Relaxed structures from a DFT study of these cases:
- interstitial C in Al2Sc (Fd-3m)
- interstitial C next to a vacancy of Sc in Al2Sc (Fd-3m)
- off-center C on Al's site in Al2Sc (Fd-3m)

They can include metastable forms and reference structures, such as a clean host or a free molecule. Learned potentials proposed many of the starting structures, and made any amorphous part.

A periodic cell (Al128CSc64), relaxed in r2SCAN:
193
Lattice="0 -15.1148 0 -15.1148 0 0 0 0 -15.1148" pbc="T T T"
Al -12.383 -12.383 -14.373
Al -10.289 -10.289 -14.373
Al -6.632 -14.155 -14.174
Al -4.734 -12.276 -14.168
Al -2.823 -10.396 -14.168
Al -0.926 -8.518 -14.174
Al -14.155 -6.632 -14.174
Al -6.593 -6.593 -14.176
Al -12.276 -4.734 -14.168
Al -4.718 -4.718 -14.17
Al -10.396 -2.823 -14.168
Al -2.84 -2.84 -14.17
Al -0.964 -0.964 -14.176
Al -8.518 -0.926 -14.174
Al -14.208 -14.208 -14.147
Al -8.464 -8.464 -14.147
Sc -1.915 -13.236 -13.223
Sc -9.662 -13.01 -13.195
Sc -13.01 -9.662 -13.195
Sc -5.643 -9.436 -13.223
Sc -1.874 -5.683 -13.227
Sc -9.436 -5.643 -13.223
Sc -13.236 -1.915 -13.223
Sc -5.683 -1.874 -13.227
C -11.336 -11.336 -13.079
Al -12.34 -14.209 -12.256
Al -4.745 -14.168 -12.281
Al -14.209 -12.34 -12.256
Al -6.638 -12.272 -12.281
Al -0.919 -10.4 -12.281
Al -8.463 -10.332 -12.256
Al -10.332 -8.463 -12.256
Al -2.813 -8.504 -12.281
Al -12.272 -6.638 -12.281
Al -4.709 -6.607 -12.281
Al -14.168 -4.745 -12.281
Al -6.607 -4.709 -12.281
Al -8.504 -2.813 -12.281
Al -0.95 -2.848 -12.281
Al -2.848 -0.95 -12.281
Al -10.4 -0.919 -12.281
Sc -7.586 -15.087 -11.347
Sc -3.779 -11.336 -11.333
Sc -15.087 -7.586 -11.347
Sc -7.531 -7.531 -11.328
Sc -11.336 -3.779 -11.333
Sc -3.779 -3.779 -11.338
Sc -0.027 -0.027 -11.328
Sc -11.336 -11.336 -11.032
Al -10.406 -14.174 -10.361
Al -2.85 -14.174 -10.389
Al -8.498 -12.266 -10.361
Al -0.959 -12.291 -10.384
Al -14.174 -10.406 -10.361
Al -6.598 -10.381 -10.384
Al -12.266 -8.498 -10.361
Al -4.707 -8.499 -10.389
Al -10.381 -6.598 -10.384
Al -2.823 -6.616 -10.393
Al -8.499 -4.707 -10.389
Al -0.941 -4.735 -10.393
Al -14.174 -2.85 -10.389
Al -6.616 -2.823 -10.393
Al -12.291 -0.959 -10.384
Al -4.735 -0.941 -10.393
Sc -13.257 -13.257 -9.425
Sc -5.677 -13.224 -9.448
Sc -9.415 -9.415 -9.425
Sc -1.88 -9.448 -9.448
Sc -13.224 -5.677 -9.448
Sc -5.659 -5.659 -9.444
Sc -9.448 -1.88 -9.448
Sc -1.898 -1.898 -9.444
Al -8.495 -14.177 -8.498
Al -0.96 -14.182 -8.497
Al -2.841 -12.285 -8.5
Al -4.717 -10.387 -8.5
Al -14.177 -8.495 -8.498
Al -6.598 -8.49 -8.497
Al -8.49 -6.598 -8.497
Al -0.945 -6.613 -8.5
Al -10.387 -4.717 -8.5
Al -2.833 -4.724 -8.505
Al -12.285 -2.841 -8.5
Al -4.724 -2.833 -8.505
Al -14.182 -0.96 -8.497
Al -6.613 -0.945 -8.5
Al -10.37 -12.302 -8.416
Al -12.302 -10.37 -8.416
Sc -3.774 -7.556 -7.558
Sc -7.556 -3.774 -7.558
Sc -0.001 -3.784 -7.558
Sc -3.784 -0.001 -7.558
Sc -7.55 -11.329 -7.549
Sc -0.007 -11.343 -7.549
Sc -11.329 -7.55 -7.549
Sc -11.343 -0.007 -7.549
Al -14.179 -14.179 -6.612
Al -6.611 -14.171 -6.612
Al -12.288 -12.288 -6.592
Al -4.723 -12.28 -6.613
Al -10.384 -10.384 -6.592
Al -2.834 -10.393 -6.613
Al -8.494 -8.494 -6.612
Al -0.947 -8.501 -6.612
Al -14.171 -6.611 -6.612
Al -6.606 -6.606 -6.608
Al -12.28 -4.723 -6.613
Al -4.722 -4.722 -6.612
Al -10.393 -2.834 -6.613
Al -2.836 -2.836 -6.612
Al -0.951 -0.951 -6.608
Al -8.501 -0.947 -6.612
Sc -9.44 -13.232 -5.67
Sc -1.896 -13.229 -5.668
Sc -13.232 -9.44 -5.67
Sc -5.662 -9.443 -5.668
Sc -9.443 -5.662 -5.668
Sc -1.89 -5.668 -5.668
Sc -13.229 -1.896 -5.668
Sc -5.668 -1.89 -5.668
Al -12.288 -14.182 -4.726
Al -4.724 -14.172 -4.724
Al -14.182 -12.288 -4.726
Al -6.603 -12.276 -4.727
Al -8.491 -10.384 -4.726
Al -0.954 -10.396 -4.727
Al -10.384 -8.491 -4.726
Al -2.834 -8.501 -4.724
Al -12.276 -6.603 -4.727
Al -4.719 -6.609 -4.721
Al -14.172 -4.724 -4.724
Al -6.609 -4.719 -4.721
Al -8.501 -2.834 -4.724
Al -0.949 -2.838 -4.721
Al -10.396 -0.954 -4.727
Al -2.838 -0.949 -4.721
Sc -11.336 -11.336 -3.812
Sc -3.779 -11.336 -3.777
Sc -7.551 -7.551 -3.779
Sc -0.005 -7.553 -3.79
Sc -11.336 -3.779 -3.777
Sc -3.779 -3.779 -3.778
Sc -7.553 -0.005 -3.79
Sc -0.007 -0.007 -3.779
Al -10.385 -14.178 -2.856
Al -8.494 -12.287 -2.856
Al -14.178 -10.385 -2.856
Al -12.287 -8.494 -2.856
Al -2.838 -14.172 -2.834
Al -0.951 -12.282 -2.835
Al -6.606 -10.39 -2.835
Al -4.719 -8.5 -2.834
Al -10.39 -6.606 -2.835
Al -2.83 -6.615 -2.833
Al -8.5 -4.719 -2.834
Al -0.943 -4.727 -2.833
Al -14.172 -2.838 -2.834
Al -6.615 -2.83 -2.833
Al -12.282 -0.951 -2.835
Al -4.727 -0.943 -2.833
Sc -13.235 -13.235 -1.927
Sc -5.673 -13.224 -1.887
Sc -9.437 -9.437 -1.927
Sc -1.884 -9.448 -1.887
Sc -13.224 -5.673 -1.887
Sc -5.666 -5.666 -1.887
Sc -9.448 -1.884 -1.887
Sc -1.892 -1.892 -1.887
Al -8.508 -14.164 -0.956
Al -10.391 -12.281 -1.035
Al -12.281 -10.391 -1.035
Al -14.164 -8.508 -0.956
Al -0.954 -14.175 -0.946
Al -2.838 -12.283 -0.943
Al -4.719 -10.389 -0.943
Al -6.603 -8.497 -0.946
Al -8.497 -6.603 -0.946
Al -0.937 -6.62 -0.943
Al -10.389 -4.719 -0.943
Al -2.833 -4.725 -0.945
Al -12.283 -2.838 -0.943
Al -4.725 -2.833 -0.945
Al -14.175 -0.954 -0.946
Al -6.62 -0.937 -0.943
Sc -7.553 -11.33 -0.008
Sc -0.004 -11.342 -0.008
Sc -11.33 -7.553 -0.008
Sc -3.774 -7.556 -0.002
Sc -7.556 -3.774 -0.002
Sc -0.001 -3.783 -0.002
Sc -11.342 -0.004 -0.008
Sc -3.783 -0.001 -0.002

A periodic cell (Al128CSc64), relaxed in r2SCAN:
193
Lattice="0 -15.1148 0 -15.1148 0 0 0 0 -15.1148" pbc="T T T"
Sc -15.087 -11.343 -15.087
Sc -7.563 -11.338 -15.099
Al -6.63 -14.167 -14.164
Al -14.231 -14.144 -14.231
Al -4.728 -12.282 -14.169
Al -2.825 -10.397 -14.169
Al -10.383 -10.343 -14.167
Al -8.486 -8.486 -14.173
Al -0.941 -8.507 -14.169
Al -14.172 -6.618 -14.172
Al -6.603 -6.608 -14.173
Al -12.285 -4.736 -14.182
Al -4.723 -4.726 -14.174
Al -10.388 -2.858 -14.181
Al -2.846 -2.84 -14.176
Al -8.512 -0.952 -14.18
Al -0.963 -0.96 -14.186
Al -12.231 -12.301 -14.05
Sc -13.269 -1.994 -13.269
Sc -9.57 -13.192 -13.153
Sc -1.895 -13.237 -13.23
Sc -13.222 -9.407 -13.222
Sc -5.661 -9.446 -13.222
Sc -9.437 -5.659 -13.227
Sc -1.893 -5.673 -13.227
Sc -5.678 -1.884 -13.228
Al -12.463 -14.621 -12.463
Al -4.734 -14.169 -12.282
Al -6.619 -12.272 -12.281
Al -8.471 -10.351 -12.276
Al -0.911 -10.402 -12.287
Al -2.822 -8.513 -12.277
Al -10.362 -8.424 -12.286
Al -12.28 -6.593 -12.28
Al -4.715 -6.616 -12.282
Al -14.182 -4.736 -12.285
Al -6.6 -4.725 -12.276
Al -0.963 -2.851 -12.285
Al -8.49 -2.845 -12.293
Al -10.368 -1.01 -12.266
Al -2.847 -0.95 -12.286
Al -14.05 -12.301 -12.231
C -11.836 -12.934 -11.836
Sc -7.598 -15.089 -11.346
Sc -3.755 -11.34 -11.339
Sc -7.543 -7.539 -11.33
Sc -0.003 -7.545 -11.335
Sc -11.335 -3.797 -11.335
Sc -3.784 -3.78 -11.339
Sc -0.055 -0.058 -11.335
Sc -11.236 -11.069 -11.236
Al -10.496 -14.07 -10.496
Al -2.831 -14.169 -10.396
Al -8.479 -12.256 -10.367
Al -0.893 -12.292 -10.396
Al -6.593 -10.382 -10.386
Al -14.167 -10.343 -10.383
Al -4.711 -8.501 -10.389
Al -12.286 -8.424 -10.362
Al -10.381 -6.583 -10.381
Al -2.831 -6.617 -10.39
Al -8.493 -4.713 -10.386
Al -0.952 -4.731 -10.389
Al -14.181 -2.858 -10.388
Al -6.614 -2.823 -10.395
Al -12.266 -1.01 -10.368
Al -4.731 -0.938 -10.393
Sc -13.153 -13.192 -9.57
Sc -5.667 -13.22 -9.453
Sc -9.402 -9.39 -9.402
Sc -1.876 -9.449 -9.444
Sc -13.227 -5.659 -9.437
Sc -5.661 -5.664 -9.443
Sc -9.448 -1.899 -9.448
Sc -1.899 -1.895 -9.446
Al -8.53 -14.173 -8.53
Al -0.937 -14.171 -8.51
Al -10.367 -12.256 -8.479
Al -2.819 -12.279 -8.507
Al -12.276 -10.351 -8.471
Al -4.711 -10.388 -8.498
Al -14.173 -8.486 -8.486
Al -6.598 -8.493 -8.493
Al -8.491 -6.598 -8.491
Al -0.949 -6.611 -8.495
Al -10.386 -4.713 -8.493
Al -2.839 -4.723 -8.502
Al -12.293 -2.845 -8.49
Al -4.729 -2.829 -8.503
Al -14.18 -0.952 -8.512
Al -6.62 -0.935 -8.51
Sc -11.346 -15.089 -7.598
Sc -3.783 -15.112 -7.563
Sc -15.099 -11.338 -7.563
Sc -3.775 -7.558 -7.554
Sc -7.557 -3.769 -7.557
Sc -0.007 -3.785 -7.553
Sc -7.547 -11.328 -7.547
Sc -11.33 -7.539 -7.543
Al -14.164 -14.167 -6.63
Al -6.626 -14.161 -6.626
Al -12.281 -12.272 -6.619
Al -4.719 -12.282 -6.617
Al -10.386 -10.382 -6.593
Al -2.826 -10.395 -6.611
Al -8.493 -8.493 -6.598
Al -0.944 -8.501 -6.606
Al -14.173 -6.608 -6.603
Al -6.606 -6.607 -6.606
Al -12.276 -4.725 -6.6
Al -4.723 -4.719 -6.611
Al -10.395 -2.823 -6.614
Al -2.837 -2.831 -6.617
Al -8.51 -0.935 -6.62
Al -0.944 -0.943 -6.617
Sc -9.453 -13.22 -5.667
Sc -1.886 -13.226 -5.678
Sc -13.222 -9.446 -5.661
Sc -5.662 -9.446 -5.662
Sc -9.443 -5.664 -5.661
Sc -1.891 -5.669 -5.666
Sc -13.228 -1.884 -5.678
Sc -5.671 -1.885 -5.671
Al -12.282 -14.169 -4.734
Al -4.731 -14.171 -4.731
Al -14.169 -12.282 -4.728
Al -6.617 -12.282 -4.719
Al -8.498 -10.388 -4.711
Al -0.94 -10.392 -4.72
Al -10.389 -8.501 -4.711
Al -2.833 -8.506 -4.721
Al -12.282 -6.616 -4.715
Al -4.721 -6.611 -4.721
Al -14.174 -4.726 -4.723
Al -6.611 -4.719 -4.723
Al -8.503 -2.829 -4.729
Al -0.95 -2.837 -4.729
Al -10.393 -0.938 -4.731
Al -2.84 -0.944 -4.729
Sc -7.563 -15.112 -3.783
Sc -11.339 -11.34 -3.755
Sc -3.778 -11.339 -3.778
Sc -7.554 -7.558 -3.775
Sc 0 -7.562 -3.774
Sc -11.339 -3.78 -3.784
Sc -3.782 -3.778 -3.782
Sc -0.006 -0.003 -3.786
Al -10.396 -14.169 -2.831
Al -2.847 -14.164 -2.847
Al -8.507 -12.279 -2.819
Al -0.945 -12.284 -2.836
Al -14.169 -10.397 -2.825
Al -6.611 -10.395 -2.826
Al -12.277 -8.513 -2.822
Al -4.721 -8.506 -2.833
Al -10.39 -6.617 -2.831
Al -2.834 -6.617 -2.834
Al -8.502 -4.723 -2.839
Al -0.949 -4.727 -2.838
Al -14.176 -2.84 -2.846
Al -6.617 -2.831 -2.837
Al -12.286 -0.95 -2.847
Al -4.729 -0.944 -2.84
Sc -13.23 -13.237 -1.895
Sc -5.678 -13.226 -1.886
Sc -1.885 -9.453 -1.885
Sc -9.444 -9.449 -1.876
Sc -13.227 -5.673 -1.893
Sc -5.666 -5.669 -1.891
Sc -9.446 -1.895 -1.899
Sc -1.897 -1.891 -1.897
Al -0.967 -14.184 -0.967
Al -10.389 -4.731 -0.952
Al -12.285 -2.851 -0.963
Al -14.186 -0.96 -0.963
Al -8.51 -14.171 -0.937
Al -10.396 -12.292 -0.893
Al -2.836 -12.284 -0.945
Al -12.287 -10.402 -0.911
Al -4.72 -10.392 -0.94
Al -14.169 -8.507 -0.941
Al -6.606 -8.501 -0.944
Al -8.495 -6.611 -0.949
Al -0.946 -6.618 -0.946
Al -2.838 -4.727 -0.949
Al -4.729 -2.837 -0.95
Al -6.617 -0.943 -0.944
Sc -11.335 -0.058 -0.055
Sc -3.774 -7.562 0
Sc -11.335 -7.545 -0.003
Sc -7.553 -3.785 -0.007
Sc -0.015 -3.799 -0.015
Sc -3.786 -0.003 -0.006

A periodic cell (Al128CSc63), relaxed in r2SCAN:
192
Lattice="0 -15.1148 0 -15.1148 0 0 0 0 -15.1148" pbc="T T T"
Sc -7.582 -11.353 -15.073
Sc -11.353 -7.582 -15.073
Al -14.25 -14.25 -14.25
Al -12.397 -12.397 -14.335
Al -10.279 -10.279 -14.312
Al -6.602 -14.181 -14.181
Al -4.735 -12.281 -14.171
Al -2.825 -10.392 -14.171
Al -8.452 -8.452 -14.172
Al -0.96 -8.488 -14.188
Al -14.181 -6.602 -14.181
Al -6.595 -6.595 -14.176
Al -12.281 -4.735 -14.171
Al -4.72 -4.72 -14.166
Al -10.392 -2.825 -14.171
Al -2.848 -2.848 -14.167
Al -8.488 -0.96 -14.188
Al -0.98 -0.98 -14.201
Sc -1.916 -13.25 -13.25
Sc -5.642 -9.445 -13.225
Sc -1.878 -5.682 -13.227
Sc -9.445 -5.642 -13.225
Sc -13.25 -1.916 -13.25
Sc -5.682 -1.878 -13.227
Sc -10.018 -12.785 -12.785
Sc -12.785 -10.018 -12.785
Al -12.397 -14.335 -12.397
Al -14.335 -12.397 -12.397
Al -4.735 -14.171 -12.281
C -12.282 -12.282 -12.282
Al -6.632 -12.28 -12.28
Al -0.905 -10.38 -12.293
Al -8.438 -10.322 -12.282
Al -2.816 -8.5 -12.28
Al -10.322 -8.438 -12.282
Al -12.28 -6.632 -12.28
Al -4.714 -6.608 -12.278
Al -14.171 -4.735 -12.281
Al -6.608 -4.714 -12.278
Al -8.5 -2.816 -12.28
Al -0.952 -2.843 -12.283
Al -2.843 -0.952 -12.283
Al -10.38 -0.905 -12.293
Sc -7.582 -15.073 -11.353
Sc -15.073 -7.582 -11.353
Sc -3.749 -11.338 -11.338
Sc -7.553 -7.553 -11.328
Sc -3.777 -3.777 -11.336
Sc -11.338 -3.749 -11.338
Sc -0.013 -0.013 -11.32
Al -2.825 -14.171 -10.392
Al -0.905 -12.293 -10.38
Al -6.593 -10.383 -10.383
Al -4.715 -8.495 -10.385
Al -10.383 -6.593 -10.383
Al -2.823 -6.61 -10.394
Al -8.495 -4.715 -10.385
Al -0.941 -4.724 -10.391
Al -14.171 -2.825 -10.392
Al -6.61 -2.823 -10.394
Al -12.293 -0.905 -10.38
Al -4.724 -0.941 -10.391
Al -10.279 -14.312 -10.279
Al -8.438 -12.282 -10.322
Al -14.312 -10.279 -10.279
Al -12.282 -8.438 -10.322
Sc -12.785 -12.785 -10.018
Sc -9.52 -9.52 -9.52
Sc -5.642 -13.225 -9.445
Sc -1.901 -9.428 -9.428
Sc -5.666 -5.666 -9.444
Sc -13.225 -5.642 -9.445
Sc -9.428 -1.901 -9.428
Sc -1.884 -1.884 -9.444
Al -8.452 -14.172 -8.452
Al -0.96 -14.188 -8.488
Al -2.816 -12.28 -8.5
Al -4.715 -10.385 -8.495
Al -14.172 -8.452 -8.452
Al -6.613 -8.501 -8.501
Al -8.501 -6.613 -8.501
Al -0.949 -6.599 -8.49
Al -10.385 -4.715 -8.495
Al -2.836 -4.722 -8.506
Al -12.28 -2.816 -8.5
Al -4.722 -2.836 -8.506
Al -14.188 -0.96 -8.488
Al -6.599 -0.949 -8.49
Al -10.322 -12.282 -8.438
Al -12.282 -10.322 -8.438
Sc -11.353 -15.073 -7.582
Sc -15.073 -11.353 -7.582
Sc -7.553 -11.328 -7.553
Sc -11.328 -7.553 -7.553
Sc -3.777 -7.552 -7.552
Sc -7.552 -3.777 -7.552
Sc -0.007 -3.787 -7.55
Sc -3.787 -0.007 -7.55
Al -14.181 -14.181 -6.602
Al -6.595 -14.176 -6.595
Al -12.28 -12.28 -6.632
Al -4.714 -12.278 -6.608
Al -10.383 -10.383 -6.593
Al -2.823 -10.394 -6.61
Al -8.501 -8.501 -6.613
Al -0.949 -8.49 -6.599
Al -14.176 -6.595 -6.595
Al -6.614 -6.614 -6.614
Al -12.278 -4.714 -6.608
Al -4.724 -4.724 -6.614
Al -10.394 -2.823 -6.61
Al -2.837 -2.837 -6.614
Al -8.49 -0.949 -6.599
Al -0.95 -0.95 -6.609
Sc -1.878 -13.227 -5.682
Sc -5.666 -9.444 -5.666
Sc -9.444 -5.666 -5.666
Sc -1.895 -5.662 -5.662
Sc -13.227 -1.878 -5.682
Sc -5.662 -1.895 -5.662
Sc -9.445 -13.225 -5.642
Sc -13.225 -9.445 -5.642
Al -12.281 -14.171 -4.735
Al -4.72 -14.166 -4.72
Al -14.171 -12.281 -4.735
Al -6.608 -12.278 -4.714
Al -8.495 -10.385 -4.715
Al -0.941 -10.391 -4.724
Al -10.385 -8.495 -4.715
Al -2.836 -8.506 -4.722
Al -12.278 -6.608 -4.714
Al -4.724 -6.614 -4.724
Al -14.166 -4.72 -4.72
Al -6.614 -4.724 -4.724
Al -8.506 -2.836 -4.722
Al -0.95 -2.84 -4.724
Al -10.391 -0.941 -4.724
Al -2.84 -0.95 -4.724
Sc -3.777 -11.336 -3.777
Sc -7.552 -7.552 -3.777
Sc -0.007 -7.55 -3.787
Sc -11.336 -3.777 -3.777
Sc -3.785 -3.785 -3.785
Sc -7.55 -0.007 -3.787
Sc -0.012 -0.012 -3.784
Sc -11.338 -11.338 -3.749
Al -10.392 -14.171 -2.825
Al -2.848 -14.167 -2.848
Al -8.5 -12.28 -2.816
Al -0.952 -12.283 -2.843
Al -14.171 -10.392 -2.825
Al -6.61 -10.394 -2.823
Al -12.28 -8.5 -2.816
Al -4.722 -8.506 -2.836
Al -10.394 -6.61 -2.823
Al -2.837 -6.614 -2.837
Al -8.506 -4.722 -2.836
Al -0.95 -4.724 -2.84
Al -14.167 -2.848 -2.848
Al -6.614 -2.837 -2.837
Al -12.283 -0.952 -2.843
Al -4.724 -0.95 -2.84
Sc -13.25 -13.25 -1.916
Sc -5.682 -13.227 -1.878
Sc -9.428 -9.428 -1.901
Sc -1.884 -9.444 -1.884
Sc -13.227 -5.682 -1.878
Sc -5.662 -5.662 -1.895
Sc -9.444 -1.884 -1.884
Sc -1.906 -1.906 -1.906
Al -8.488 -14.188 -0.96
Al -0.98 -14.201 -0.98
Al -2.843 -12.283 -0.952
Al -14.188 -8.488 -0.96
Al -12.283 -2.843 -0.952
Al -14.201 -0.98 -0.98
Al -10.38 -12.293 -0.905
Al -12.293 -10.38 -0.905
Al -4.724 -10.391 -0.941
Al -6.599 -8.49 -0.949
Al -8.49 -6.599 -0.949
Al -0.95 -6.609 -0.95
Al -10.391 -4.724 -0.941
Al -2.84 -4.724 -0.95
Al -4.724 -2.84 -0.95
Al -6.609 -0.95 -0.95
Sc -0.013 -11.32 -0.013
Sc -3.787 -7.55 -0.007
Sc -7.55 -3.787 -0.007
Sc -0.012 -3.784 -0.012
Sc -11.32 -0.013 -0.013
Sc -3.784 -0.012 -0.012

A periodic cell (Al128CSc63), relaxed in r2SCAN:
192
Lattice="0 -15.1148 0 -15.1148 0 0 0 0 -15.1148" pbc="T T T"
Sc -11.319 -15.09 -15.073
Sc -15.09 -11.319 -15.073
Al -12.393 -12.393 -14.312
Al -10.275 -10.275 -14.335
Al -8.422 -8.422 -14.25
Al -14.22 -14.22 -14.172
Al -6.597 -14.184 -14.188
Al -4.732 -12.28 -14.171
Al -2.823 -10.391 -14.171
Al -0.955 -8.491 -14.181
Al -14.184 -6.597 -14.188
Al -6.578 -6.578 -14.201
Al -12.28 -4.732 -14.171
Al -4.71 -4.71 -14.167
Al -10.391 -2.823 -14.171
Al -2.837 -2.837 -14.166
Al -8.491 -0.955 -14.181
Al -0.963 -0.963 -14.176
Sc -1.916 -13.227 -13.225
Sc -5.641 -9.422 -13.25
Sc -1.875 -5.679 -13.227
Sc -9.422 -5.641 -13.25
Sc -13.227 -1.916 -13.225
Sc -5.679 -1.875 -13.227
Sc -9.887 -12.653 -12.785
Sc -12.653 -9.887 -12.785
Al -8.337 -10.275 -12.397
Al -10.275 -8.337 -12.397
Al -12.351 -14.234 -12.282
Al -4.741 -14.172 -12.28
Al -14.234 -12.351 -12.282
Al -6.653 -12.292 -12.293
C -10.389 -10.389 -12.283
Al -0.926 -10.392 -12.28
Al -2.823 -8.502 -12.281
Al -12.292 -6.653 -12.293
Al -4.715 -6.605 -12.283
Al -14.172 -4.741 -12.28
Al -6.605 -4.715 -12.283
Al -8.502 -2.823 -12.281
Al -0.949 -2.843 -12.278
Al -10.392 -0.926 -12.28
Al -2.843 -0.949 -12.278
Sc -7.599 -15.09 -11.353
Sc -15.09 -7.599 -11.353
Sc -3.808 -11.335 -11.338
Sc -7.544 -7.544 -11.32
Sc -11.335 -3.808 -11.338
Sc -3.78 -3.78 -11.336
Sc -0.005 -0.005 -11.328
Al -2.842 -14.177 -10.385
Al -0.965 -12.289 -10.383
Al -6.653 -10.379 -10.38
Al -4.732 -8.501 -10.392
Al -10.379 -6.653 -10.38
Al -2.833 -6.616 -10.391
Al -8.501 -4.732 -10.392
Al -0.947 -4.734 -10.394
Al -14.177 -2.842 -10.385
Al -6.616 -2.833 -10.391
Al -12.289 -0.965 -10.383
Al -4.734 -0.947 -10.394
Al -10.391 -14.234 -10.322
Al -8.36 -12.393 -10.279
Al -14.234 -10.391 -10.322
Al -12.393 -8.36 -10.279
Sc -9.887 -9.887 -10.019
Sc -13.153 -13.153 -9.519
Sc -5.657 -13.245 -9.428
Sc -1.916 -9.447 -9.445
Sc -13.245 -5.657 -9.428
Sc -5.673 -5.673 -9.444
Sc -9.447 -1.916 -9.445
Sc -1.891 -1.891 -9.444
Al -8.5 -14.22 -8.452
Al -0.944 -14.171 -8.501
Al -2.842 -12.287 -8.495
Al -4.741 -10.393 -8.5
Al -14.22 -8.5 -8.452
Al -6.597 -8.485 -8.488
Al -8.485 -6.597 -8.488
Al -0.958 -6.609 -8.49
Al -10.393 -4.741 -8.5
Al -2.835 -4.721 -8.506
Al -12.287 -2.842 -8.495
Al -4.721 -2.835 -8.506
Al -6.609 -0.958 -8.49
Al -14.171 -0.944 -8.501
Al -10.391 -12.351 -8.438
Al -12.351 -10.391 -8.438
Sc -7.599 -11.319 -7.582
Sc -0.005 -11.344 -7.553
Sc -11.319 -7.599 -7.582
Sc -0.005 -3.78 -7.552
Sc -11.344 -0.005 -7.553
Sc -3.78 -0.005 -7.552
Sc -3.771 -7.55 -7.55
Sc -7.55 -3.771 -7.55
Al -14.171 -14.171 -6.613
Al -6.609 -14.182 -6.599
Al -12.289 -12.289 -6.593
Al -4.734 -12.278 -6.61
Al -10.392 -10.392 -6.632
Al -2.843 -10.394 -6.608
Al -8.491 -8.491 -6.602
Al -0.963 -8.496 -6.595
Al -14.182 -6.609 -6.599
Al -6.607 -6.607 -6.609
Al -12.278 -4.734 -6.61
Al -4.72 -4.72 -6.614
Al -10.394 -2.843 -6.608
Al -2.833 -2.833 -6.614
Al -8.496 -0.963 -6.595
Al -0.944 -0.944 -6.614
Sc -1.891 -13.228 -5.666
Sc -5.679 -9.445 -5.682
Sc -9.445 -5.679 -5.682
Sc -1.895 -5.662 -5.662
Sc -13.228 -1.891 -5.666
Sc -5.662 -1.895 -5.662
Sc -9.447 -13.227 -5.642
Sc -13.227 -9.447 -5.642
Al -12.287 -14.177 -4.715
Al -4.721 -14.167 -4.722
Al -14.177 -12.287 -4.715
Al -6.616 -12.281 -4.724
Al -8.502 -10.391 -4.735
Al -0.949 -10.394 -4.714
Al -10.391 -8.502 -4.735
Al -2.837 -8.506 -4.72
Al -12.281 -6.616 -4.724
Al -4.717 -6.608 -4.724
Al -14.167 -4.721 -4.722
Al -6.608 -4.717 -4.724
Al -8.506 -2.837 -4.72
Al -0.943 -2.833 -4.724
Al -10.394 -0.949 -4.714
Al -2.833 -0.943 -4.724
Sc -3.78 -11.336 -3.777
Sc -7.545 -7.545 -3.784
Sc -0.008 -7.55 -3.787
Sc -11.336 -3.78 -3.777
Sc -3.773 -3.773 -3.785
Sc -7.55 -0.008 -3.787
Sc -0.005 -0.005 -3.777
Sc -11.335 -11.335 -3.749
Al -10.393 -14.172 -2.816
Al -2.835 -14.167 -2.837
Al -8.501 -12.28 -2.825
Al -0.947 -12.278 -2.823
Al -14.172 -10.393 -2.816
Al -6.605 -10.39 -2.843
Al -12.28 -8.501 -2.825
Al -4.71 -8.505 -2.848
Al -10.39 -6.605 -2.843
Al -2.833 -6.608 -2.84
Al -8.505 -4.71 -2.848
Al -0.943 -4.72 -2.837
Al -14.167 -2.835 -2.837
Al -6.608 -2.833 -2.84
Al -12.278 -0.947 -2.823
Al -4.72 -0.943 -2.837
Sc -13.245 -13.245 -1.901
Sc -5.673 -13.229 -1.884
Sc -9.422 -9.422 -1.916
Sc -1.875 -9.445 -1.878
Sc -13.229 -5.673 -1.884
Sc -5.651 -5.651 -1.906
Sc -9.445 -1.875 -1.878
Sc -1.895 -1.895 -1.895
Al -8.485 -14.184 -0.96
Al -4.715 -10.39 -0.952
Al -14.184 -8.485 -0.96
Al -6.578 -8.472 -0.98
Al -8.472 -6.578 -0.98
Al -10.39 -4.715 -0.952
Al -0.958 -14.182 -0.949
Al -10.379 -12.292 -0.905
Al -2.833 -12.281 -0.941
Al -12.292 -10.379 -0.905
Al -0.948 -6.607 -0.95
Al -2.833 -4.717 -0.95
Al -12.281 -2.833 -0.941
Al -4.717 -2.833 -0.95
Al -14.182 -0.958 -0.949
Al -6.607 -0.948 -0.95
Sc -7.544 -11.352 -0.013
Sc -11.352 -7.544 -0.013
Sc -3.773 -7.545 -0.012
Sc -7.545 -3.773 -0.012
Sc -0.008 -3.771 -0.007
Sc -3.771 -0.008 -0.007
